First-principles data

| compound | system | method | remark | segregation energy from the same sort of site in bulk TiSi2 (negative if bound) at the most stable site [eV] |
|---|---|---|---|---|
| S replacing Ti at the (131) twin boundary of C54-type TiSi2 | 1.37 solute atoms nm⁻², cell setting with a shortest and c longest | r2SCAN meta-GGA | not checked against measurements | -0.79 |